Relaxed structures from a DFT study of H2 adsorbed on a free monolayer of WS2

They can include metastable forms and reference structures, such as a clean host or a free molecule. Learned potentials proposed many of the starting structures, and made any amorphous part.

A slab (H2S32W16), relaxed in r2SCAN+rVV10 with the first atom held:
50
Lattice="12.6823 0 0 -6.3411 10.9832 0 0 0 20" pbc="T T F"
S 1.585 0.915 5
S 4.756 0.915 5.001
S 7.927 0.915 5.001
S 11.097 0.915 5.001
S 0 3.661 5.001
S 3.171 3.661 5.001
S 6.341 3.661 5.001
S 9.512 3.661 5.001
S -1.585 6.407 5.001
S 1.585 6.407 5.001
S 4.756 6.407 5.001
S 7.926 6.407 5.001
S -3.171 9.153 5.001
S 0 9.153 5.001
S 3.171 9.153 5.001
S 6.341 9.153 5.001
W 0 1.831 6.563
W 3.171 1.831 6.563
W 6.341 1.831 6.563
W 9.512 1.831 6.563
W -1.585 4.577 6.563
W 1.586 4.576 6.563
W 4.756 4.576 6.563
W 7.927 4.576 6.563
W -3.171 7.322 6.563
W 0 7.322 6.563
W 3.171 7.322 6.563
W 6.341 7.322 6.563
W -4.756 10.068 6.563
W -1.585 10.068 6.563
W 1.585 10.068 6.563
W 4.756 10.068 6.563
S 1.586 0.915 8.125
S 4.756 0.915 8.125
S 7.926 0.915 8.126
S 11.097 0.915 8.125
S 0 3.662 8.125
S 3.171 3.661 8.125
S 6.341 3.661 8.126
S 9.512 3.661 8.126
S -1.585 6.407 8.125
S 1.585 6.407 8.125
S 4.756 6.407 8.126
S 7.926 6.407 8.126
S -3.171 9.153 8.125
S 0 9.153 8.125
S 3.171 9.153 8.126
S 6.341 9.153 8.126
H -0.045 1.859 10.998
H -0.035 1.919 11.739

A slab (H2S32W16), relaxed in r2SCAN+rVV10 with the first atom held:
50
Lattice="12.6823 0 0 -6.3411 10.9832 0 0 0 20" pbc="T T F"
S 1.585 0.915 5
S 4.755 0.915 4.999
S 7.926 0.915 4.998
S 11.097 0.915 4.999
S -0.001 3.661 4.998
S 3.17 3.661 4.999
S 6.34 3.661 4.998
S 9.511 3.661 4.998
S -1.587 6.407 4.998
S 1.584 6.407 4.998
S 4.755 6.407 4.998
S 7.925 6.407 4.999
S -3.172 9.153 4.999
S -0.001 9.153 4.998
S 3.17 9.153 4.998
S 6.34 9.153 5
W -0.001 1.831 6.561
W 3.17 1.831 6.562
W 6.34 1.831 6.561
W 9.511 1.83 6.56
W -1.586 4.576 6.561
W 1.584 4.576 6.561
W 4.755 4.576 6.561
W 7.926 4.576 6.561
W -3.171 7.322 6.561
W -0.001 7.322 6.56
W 3.17 7.322 6.56
W 6.34 7.322 6.561
W -4.757 10.068 6.562
W -1.586 10.068 6.561
W 1.584 10.068 6.56
W 4.755 10.068 6.562
S 1.585 0.915 8.124
S 4.755 0.915 8.124
S 7.926 0.915 8.123
S 11.096 0.916 8.123
S -0.001 3.661 8.123
S 3.17 3.661 8.123
S 6.34 3.661 8.123
S 9.511 3.661 8.123
S -1.586 6.407 8.123
S 1.585 6.407 8.123
S 4.755 6.407 8.123
S 7.925 6.407 8.123
S -3.171 9.152 8.124
S -0.001 9.152 8.123
S 3.168 9.152 8.122
S 6.34 9.152 8.124
H 4.176 9.982 11.206
H 4.905 10.119 11.251

A slab (H2S32W16), relaxed in r2SCAN+rVV10 with the first atom held:
50
Lattice="12.6823 0 0 -6.3411 10.9832 0 0 0 20" pbc="T T F"
S 1.585 0.915 5
S 4.756 0.915 5.001
S 7.926 0.915 5.001
S 11.097 0.915 5.001
S 0 3.661 5
S 3.17 3.661 5
S 6.341 3.661 5
S 9.511 3.661 5
S -1.585 6.407 5
S 1.585 6.407 5.001
S 4.756 6.407 5
S 7.926 6.407 5
S -3.171 9.152 5
S 0 9.152 5.001
S 3.17 9.152 5.001
S 6.341 9.152 5
W 0 1.83 6.563
W 3.17 1.83 6.563
W 6.341 1.83 6.563
W 9.512 1.83 6.563
W -1.586 4.576 6.562
W 1.585 4.576 6.563
W 4.756 4.576 6.562
W 7.926 4.576 6.563
W -3.171 7.322 6.562
W 0 7.322 6.563
W 3.17 7.322 6.563
W 6.341 7.322 6.563
W -4.756 10.068 6.562
W -1.585 10.068 6.563
W 1.585 10.068 6.563
W 4.756 10.068 6.563
S 1.585 0.915 8.125
S 4.755 0.915 8.125
S 7.926 0.915 8.125
S 11.097 0.915 8.125
S -0.001 3.661 8.124
S 3.171 3.661 8.125
S 6.341 3.661 8.125
S 9.512 3.661 8.125
S -1.586 6.406 8.125
S 1.585 6.407 8.125
S 4.756 6.406 8.125
S 7.926 6.407 8.125
S -3.171 9.152 8.125
S 0 9.152 8.125
S 3.17 9.152 8.125
S 6.341 9.152 8.125
H 1.171 3.021 11.122
H 1.65 2.741 11.615

A slab (H2S32W16), relaxed in r2SCAN+rVV10 with the first atom held:
50
Lattice="12.6823 0 0 -6.3411 10.9832 0 0 0 20" pbc="T T F"
S 1.585 0.915 5
S 4.755 0.915 5.001
S 7.926 0.915 5.001
S 11.097 0.915 5.001
S 0 3.66 5.001
S 3.17 3.66 5.001
S 6.341 3.66 5.001
S 9.511 3.66 5.001
S -1.586 6.407 5.001
S 1.585 6.406 5.001
S 4.755 6.407 5.001
S 7.926 6.406 5.001
S -3.171 9.152 5
S 0 9.152 5.001
S 3.17 9.152 5.001
S 6.34 9.152 5
W 0 1.83 6.563
W 3.17 1.83 6.563
W 6.341 1.83 6.563
W 9.511 1.83 6.563
W -1.586 4.576 6.562
W 1.585 4.576 6.563
W 4.755 4.576 6.563
W 7.926 4.576 6.563
W -3.171 7.322 6.563
W 0 7.321 6.563
W 3.17 7.321 6.564
W 6.341 7.322 6.563
W -4.756 10.067 6.562
W -1.586 10.067 6.563
W 1.585 10.067 6.564
W 4.756 10.067 6.563
S 1.585 0.914 8.125
S 4.755 0.915 8.126
S 7.926 0.915 8.126
S 11.097 0.915 8.126
S -0.001 3.661 8.125
S 3.171 3.661 8.125
S 6.341 3.661 8.126
S 9.511 3.661 8.125
S -1.586 6.406 8.125
S 1.585 6.406 8.126
S 4.756 6.406 8.126
S 7.926 6.406 8.125
S -3.171 9.152 8.125
S 0 9.152 8.126
S 3.17 9.152 8.126
S 6.341 9.152 8.125
H 1.108 2.924 11.274
H 1.791 2.656 11.39
